Formula; System; Functional; Remark; E_bind per atom, free-atom reference (positive = stable) [eV]
Nb_4/β-Si₃N₄(101̄0) with surface NH₂ and NH densities of 4.5 and 4.5 nm⁻², respectively; most stable structure located, not reacted with the substrate; PBEsol; "the same calculation in r2SCAN+rVV10 missed its lab check; rests on an intact structure that is metastable against reacting with the surface; the program warned about an electronic state"; 4.74
Nb cluster with 3 atoms on θ-TaN(0001), the next N sites being fully occupied by NH; most stable structure located, not reacted with the substrate; PBEsol; "the same calculation in r2SCAN+rVV10 missed its lab check; rests on an intact structure that is metastable against reacting with the surface; the program warned about an electronic state; an idealized termination"; 5.48
4-atom niobium cluster on the bare (001) face of β-Mo₂N; most stable structure located, not reacted with the substrate; PBEsol; "the same calculation in r2SCAN+rVV10 missed its lab check; the program warned about an electronic state"; 6.80
Mn2 cluster adsorbed on clean InP(110); most stable structure located, not reacted with the substrate; HSE06+D3(BJ)//r²SCAN+rVV10; "the same calculation in r2SCAN+rVV10 missed its lab check; an atom lies within the surface; a much lower form may have been missed; rests on an intact structure that is metastable against reacting with the surface; the heaped form may be barely stable, or a saddle"; 2.16
supported Al_4 cluster on a single layer of MoTe₂; most stable structure located, not reacted with the substrate; r²SCAN+rVV10 in VASP; this method missed its lab check; 2.15
3-atom tin cluster adsorbed on the α-cristobalite SiO₂(101) surface bearing 2.4 trimethylsiloxy and 2.4 OH groups per nm²; most stable structure located, not reacted with the substrate; rev-vdW-DF2; "the same calculation in r2SCAN+rVV10 missed its lab check; may include a change of the surface itself; an atom lies within the surface; the program warned about an electronic state"; 2.02
cluster of 6 tin atoms on an octahedrally coordinated (1T) SnS₂ monolayer; most stable structure located, not reacted with the substrate; rev-vdW-DF2; "the same calculation in r2SCAN+rVV10 missed its lab check; the program warned about an electronic state"; 2.97
a 3-atom Sn cluster on monolayer WS2; lowest form found, unreacted with the surface; rev-vdW-DF2; "the same calculation in r2SCAN+rVV10 missed its lab check; the program warned about an electronic state"; 2.23